{"compound": "Co4FeNi3", "space_group": "P-6m2", "method": "PBEsol", "formation energy per atom [eV per atom]": -0.01}
{"compound": "Sb6 Se1 Sn3 Te11", "space_group": "Cm", "method": "r2SCAN+rVV10", "formation energy per atom [eV per atom]": -0.18}
{"compound": "S3 Sc2", "space_group": "P-3m1", "system": "nanosheet, layer count 1", "method": "MACE-MPA-0+D3(BJ) (machine-learned potential)", "formation energy per atom [eV per atom]": -1.93}
{"compound": "CaYAuSn", "space_group": "F-43m", "method": "LDA", "remark": "doubtful: it includes the strain energy of another functional's geometry", "formation energy per atom [eV per atom]": -0.79}
{"compound": "Au1 Hf1 Pd2", "space_group": "P4/mmm", "method": "BLYP", "remark": "doubtful: it includes the strain energy of another functional's geometry", "formation energy per atom [eV per atom]": -0.62}
{"compound": "As1 H1 Li2 Sr1", "space_group": "Cmcm", "method": "HSE06", "formation energy per atom [eV per atom]": -0.85}
{"compound": "Bi2 Sn1 Zr6", "space_group": "P-62m", "method": "SOGGA", "remark": "doubtful: it includes the strain energy of another functional's geometry", "formation energy per atom [eV per atom]": -0.46}
{"compound": "Mg1 S1 Se1 Zn1", "space_group": "R3m", "method": "vdW-DF-cx", "remark": "doubtful: it includes the strain energy of another functional's geometry", "formation energy per atom [eV per atom]": -1.07}
{"compound": "Ag5 Cu1", "space_group": "Amm2", "method": "LDA", "remark": "doubtful: it includes the strain energy of another functional's geometry", "formation energy per atom [eV per atom]": 0.09}
{"compound": "As2 Ta1", "space_group": "I4/mmm", "method": "PET-OMat-S (machine-learned potential)", "formation energy per atom [eV per atom]": -0.23}
{"compound": "Au3 C6 K1 Na2", "space_group": "C2/m", "method": "PET-OMat-S (machine-learned potential)", "formation energy per atom [eV per atom]": 0.16}
{"compound": "Ge2 Rh5 Si1", "space_group": "Pmc2_1", "method": "PBEsol", "formation energy per atom [eV per atom]": -0.59}
{"compound": "Mo2 S1 Te3", "space_group": "Pm", "method": "r2SCAN-L", "remark": "doubtful: it includes the strain energy of another functional's geometry", "formation energy per atom [eV per atom]": -0.44}
{"compound": "Ag5 Cu4", "space_group": "Fmm2", "method": "PET-OMat-S (machine-learned potential)", "formation energy per atom [eV per atom]": 0.09}
{"compound": "Mo1 Se4 V1", "space_group": "Pmma", "method": "HSE06+D3(BJ)", "formation energy per atom [eV per atom]": -0.73}
{"compound": "Hf1 Se10 Sn4", "space_group": "P-3m1", "method": "rVV10", "formation energy per atom [eV per atom]": -0.49}
{"compound": "Ag1 Bi2 F1 S3", "space_group": "P2_1/m", "method": "HSE06", "remark": "doubtful: it relaxed to a cell whose proportions differ from the given one's by over 8%", "formation energy per atom [eV per atom]": -0.67}
{"compound": "Fe6 Si6 Y1", "space_group": "P6/mmm", "method": "PET-OMat-S (machine-learned potential)", "formation energy per atom [eV per atom]": -0.47}
{"compound": "In6 S2 Se3 Te1", "space_group": "Cm", "system": "nanosheet, layer count 1", "method": "r2SCAN+D3(BJ)", "formation energy per atom [eV per atom]": -0.60}
{"compound": "Zr3Zn4In2", "space_group": "C2/m", "method": "r²SCAN", "formation energy per atom [eV per atom]": -0.36}
{"compound": "Ni1 Se1", "space_group": "R-3m", "system": "nanosheet, layer count 1", "method": "LDA", "formation energy per atom [eV per atom]": -0.16}
{"compound": "Cs2IrCl4IBr", "space_group": "I4mm", "method": "r²SCAN", "formation energy per atom [eV per atom]": -1.36}
{"compound": "Ge2 Ti3 Zr1", "space_group": "Fmm2", "method": "PBEsol", "formation energy per atom [eV per atom]": -0.64}
{"compound": "Mg2Ge2PSb2As", "space_group": "C2", "method": "HSE06", "formation energy per atom [eV per atom]": -0.22}
{"compound": "Al4 Ga1 La3 O14 Sn1", "space_group": "C2", "method": "PBEsol", "formation energy per atom [eV per atom]": -2.99}
{"compound": "Al2 O1 Y6", "space_group": "Fm-3m", "method": "LDA", "remark": "doubtful: it includes the strain energy of another functional's geometry", "formation energy per atom [eV per atom]": -0.91}
{"compound": "Ni2Si", "space_group": "P-62m", "measured": "Ni2Si (anti-PbCl2 type, low-temperature form, Pnma): formation enthalpy -132 kJ/mol, or -0.455 eV/atom (298 K)", "method": "r²SCAN", "formation energy per atom [eV per atom]": -0.53}
{"compound": "Br6 Rb2 Zr1", "space_group": "Fm-3m", "method": "MS1", "formation energy per atom [eV per atom]": -1.81}
{"compound": "VMoMnFeAl", "space_group": "R3m", "method": "OFR2", "remark": "doubtful: it includes the strain energy of another functional's geometry", "formation energy per atom [eV per atom]": -0.23}
{"compound": "Al2 Ba1 Bi2 O7", "space_group": "R32", "method": "MACE-MPA-0 (machine-learned potential)", "formation energy per atom [eV per atom]": -2.38}
{"compound": "Ga1 In4 Se1 Te4", "space_group": "Imm2", "method": "HSE06", "remark": "doubtful: it includes the strain energy of another functional's geometry", "formation energy per atom [eV per atom]": -0.33}
{"compound": "YScCr2O8", "space_group": "I-4m2", "method": "PBEsol", "formation energy per atom [eV per atom]": -2.60}